First-principles data

* Sc2PdGe2 in P4/mbm: DFT (r2SCAN) imaginary part of the interband dielectric function at 0.5 eV 42, imaginary part of the interband dielectric function at 0.75 eV 25, imaginary part of the interband dielectric function at 1 eV 23, imaginary part of the interband dielectric function at 1.25 eV 19, imaginary part of the interband dielectric function at 1.5 eV 21, imaginary part of the interband dielectric function at 2 eV 17
* monoclinic Cs2TcBr4Cl2 in C2/m: r²SCAN+rVV10 shifted to the HSE06 gap n∞ 2.00, optical permittivity ε_opt 4.00, refractive index at 589 nm 2.12, optical anisotropy Δn in the long-wavelength limit 0.104, 589 nm birefringence 0.151, Abbe's number 8.7
* tetragonal La2IrPdC in P4/mmm: DFT (r2SCAN) DOS at EF with SOC 0.40 per eV per atom
* rhombohedral lead metaniobate in R3: hybrid DFT (HSE06) calculated min. direct gap 4.10 eV, calculated E_gap with SO coupling 4.04 eV, calculated minimum direct band gap with spin-orbit coupling 4.07 eV
* orthorhombic AgHgPO4 in Fdd2: DFT (r2SCAN) dNN(P–O) 1.53 Å, dNN(Hg–O) 2.15 Å, dNN(Ag–O) 2.21 Å
* Mn2FeIr in I4/mmm: DFT (r2SCAN) maximum local spin magnetic moment μ_spin within a sphere 3.53 μB
* hexagonal Sc2Mn3Ru in P63/mmc: DFT (r2SCAN) volume 16 Å3/atom
* CuF2 in C2/m: DFT (r2SCAN) magnetic moment per atom 0.0 Bohr magnetons per atom
* orthorhombic VMnNiPt in Pmmm: DFT (r2SCAN) elastic tensor component C11 244 GPa, elastic tensor component C12 141 GPa, elastic tensor component C13 137 GPa, elastic tensor component C22 248 GPa, elastic tensor component C23 130 GPa, elastic tensor component C33 318 GPa
* Sc2MgPd4Sn in R-3m: DFT (r2SCAN) bulk modulus B0 124 GPa
* RbPb3Br7 in C2/m: r²SCAN+rVV10 volume 34 Å3/atom
* trigonal LiTlMnCl6 in P312: r²SCAN+U+rVV10 mean Bader effective charge QB of Li 0.91 e, mean Bader effective charge QB of Tl 1.42 e, mean Bader effective charge QB of Mn 1.48 e, mean Bader effective charge QB of Cl -0.63 e
* La3Sc2S7 in Cm: DFT (r2SCAN) mean Bader effective charge QB of La 1.87 e, mean Bader effective charge QB of Sc 1.83 e, mean Bader effective charge QB of S -1.32 e
* MgZr5Zn3 in P63/mcm: DFT (r2SCAN) N(EF) 0.44 per eV per atom
* tetragonal La2Ni4SnP3 in P-4m2: DFT (r2SCAN) unscreened plasma frequency 3.62 eV, Fermi velocity vF (rms) 3.75 ×10⁵ m/s, interconnect figure of merit ρλ 15.2 ×10⁻¹⁶ Ω m², lowest Drude plasma frequency 2.62 eV, maximum Drude plasma frequency 4.03 eV, product of resistivity and electron mean free path along the most favourable axis 12.4 ×10⁻¹⁶ Ω m²
* tetragonal Sr3Mg2 in P4/mmm: DFT (r2SCAN) (remark: metallic, and in good metals electrons carry most of the heat) ratio of bulk to shear moduli (K/G) 1.61, longitudinal sound velocity 3.57 km s⁻¹, transverse wave speed cT 2.08 km s⁻¹, mean acoustic wave velocity 2.31 km s⁻¹, ΘD 200 K, minimum lattice thermal conductivity κ_min 0.36 W m-1 K-1
* trigonal Mg6Ag10Zn in P-31m: DFT (r2SCAN) N(EF) 0.31 per eV per atom
* MnSb2O6 in P321: r²SCAN+U shifted to the HSE06 gap calculated optical absorption onset relative to Eg 1.05 eV, threshold energy for direct absorption of 10 per micrometer 4.14 eV, 589 nm absorption coefficient due to k-conserving transitions 0.022 per μm, ideal solar conversion efficiency of a 0.5 micron thick PV cell without phonon-assisted absorption 6.0 %
* tetragonal V5Cr4Ru in P4/mmm: DFT (r2SCAN) dNN(V–Cr) 2.52 Å, dNN(V–Ru) 2.59 Å
* tetragonal Au5Zn4Sn in P4/mmm: DFT (r2SCAN) average Bader volume of Au 20.5 Å³, average Bader volume of Zn 11.4 Å³, average Bader volume of Sn 20.4 Å³
* monoclinic HfTi4Bi in C2/m: DFT (r2SCAN) ΔEf -0.1 eV per atom
* monoclinic CaLa2RhO6 in P21/c: DFT (r2SCAN) elastic tensor component C44 61.2 GPa, elastic tensor component C55 50.7 GPa, elastic tensor component C66 83.2 GPa, elastic tensor component C15 1.6 GPa, elastic tensor component C25 4.6 GPa, elastic tensor component C35 -8.6 GPa
* trigonal Ti6Bi2N in P-3m1: DFT (r2SCAN) Ti 3d PDOS at EF (states/eV/Ti atom) 1.13, Bi 6s PDOS at EF (states/eV/Bi atom) 0.022, Bi 6p PDOS at EF (states/eV/Bi atom) 0.15, N 2p PDOS at EF (states/eV/N atom) 0.11
* trigonal K2Ca2Ge2O7 in P-31m: DFT (r2SCAN) electron density-of-states effective mass 0.45 mₑ, effective density of states at the conduction band edge at 300 K 7.6e+18 cm^-3, spacing of the two lowest CBs 2.26 eV, effective mass of a hole (m*h) 3.9 mₑ, mdh* 13 mₑ, 300 K effective density of valence-band states NV 1.2e+21 cm^-3